Q: What does r2SCAN+rVV10 give for NaBiSe2 (R-3m)?
A: The total magnetic moment per atom is 0.00 μ_B/atom.